## WReFe [P3m1]
r²SCAN results
spin polarisation P of the electric current: -14 %
min. plasma freq. over all directions: 5.49 eV
largest plasma energy ħω_p along any direction: 5.53 eV
resistivity scaling figure of merit ρ_0 × λ: 11.3 10⁻¹⁶ Ω m²
resistivity–mean free path product along the most favorable axis: 11.2 10⁻¹⁶ Ω m²
resistivity–mean free path product along the least favorable axis: 11.5 10⁻¹⁶ Ω m²

## tetragonal BiOCl [P4/nmm]
HSE results
theoretical minimum direct energy gap: 4.12 eV
observed: smallest direct gap 3.5 eV (298 K, optical absorption)

## Re3As7 [Im-3m]
GGA-PBEsol results
crystal density: 10.75 g/cc
density of states at the Fermi level: 0.63 per eV per atom

## orthorhombic TaCaNaS4 [Pnma]
r2SCAN+rVV10 with independent particles and HSE06's gap, where absorption reaches 1 per μm results
remark: by direct transitions alone, 0.08 eV above the indirect gap
absorption onset (α = 1 μm⁻¹): 3.67 eV

## BiZnO3 [R3]
r²SCAN results
theoretical minimum direct energy gap: 1.49 eV

## rhombohedral NOPF6 [R3]
rev-vdW-DF2 results
magnetic moment: 0.00 μ_B/atom

## MgCrMoO4 [Imma]
r2SCAN+U results
volume per atom: 11.2 Å³/atom

## Rb2Pt [Fm-3m]
r²SCAN results
volume per atom: 40.4 Å³/atom

## hexagonal Na2Se2 [P63/mmc]
r²SCAN results
optical permittivity ε_opt: 5.05

## tetragonal NbTaB2O8 [I-4m2]
r2SCAN, of the electrons alone, at long wavelengths results
RI: 2.262
optical anisotropy Δn: 0.005

## tetragonal TiPbO3
HSE results
theoretical minimum direct energy gap: 3.96 eV
crystal density: 7.41 g/cc
formation energy ΔE_cp relative to the most competing phases: -15 meV atom⁻¹
observed: density 7.9 g/cm³ (single crystal)

## tetragonal SnInCsTe4 [I-4]
r²SCAN results
crystal density: 4.70 g/cc
formation energy ΔE_cp relative to the most competing phases: 16 meV atom⁻¹
crystal binding energy relative to isolated atoms: 2.81 eV/atom

## cubic Hf4CN3 [Pm-3m]
r²SCAN results
volume per atom: 11.8 Å³/atom

## RbZnP [P63/mmc]
an independent-particle absorption spectrum (r2SCAN+rVV10, shifted to HSE06's gap) results
birefringence at 589 nm: 0.970
real refractive index (589 nm): 2.99
theoretical energy of the absorption threshold above the fundamental gap: 0.07 eV

## La4Zn3Sb8 [P-42m]
r2SCAN+rVV10 results
largest plasma energy ħω_p along any direction: 5.06 eV
plasma frequency anisotropy (ω_p,max − ω_p,min): 3.54 eV

## Sc3Ir3SnP2 [P-62m], pair: P Sn
a learned potential, in random cells that it relaxed and DFT didn't results
energy of atomic ordering from a machine-learning force field (MLFF): 61 meV atom⁻¹

## tetragonal PtNdAsO [P4/nmm]
r2SCAN+rVV10 results
crystal density: 10.06 g/cc
formation energy ΔE_cp relative to the most competing phases: 92 meV atom⁻¹
density of states at the Fermi level: 0.32 per eV per atom

## YbH2 [P-62m]
PBEsol, fully quasi-harmonic results
mean linear thermal expansion coefficient at 300 K (full QHA, PBEsol): 13.8 10⁻⁶/K

## monoclinic Al2Be7S10 [C2]
r²SCAN results
formation enthalpy: -1.20 eV/atom

## hexagonal PrBr [P63/mmc]
PBEsol, quasi-harmonic to first order results
mean linear thermal expansivity at 300 K calculated with the PBEsol functional: 22.7 10⁻⁶/K
mode-averaged Grüneisen parameter at 300 K calculated with the PBEsol functional: 2.16

## orthorhombic ZrNaNSe [Pmmn]
r²SCAN results
optical permittivity ε_opt: 6.41

## B2 RhLu
r2SCAN+rVV10 results
fraction of incident solar radiation absorbed by a flat surface: 39 %
quasi-static Q_LSPR (−ε_1/ε_2) at 633 nm: 0.61
reflectance (633 nm): 58 %
light transmittance τ_v of a layer of thickness 10 nm under daylight illumination: 44 %
ΔR between polarizations at 633 nm: 0 points
⟨ε_2^inter⟩ (λ = 800–2500 nm): 34.5

## orthorhombic HgLuSeBr [Cmcm]
r2SCAN+D4 results
formation enthalpy: -1.53 eV/atom

## orthorhombic GaCdLi [Cmcm]
r2SCAN, for the best-conducting or the mean polarisation results
lowest plasmon energy (best-conducting or mean polarization): 11.14 eV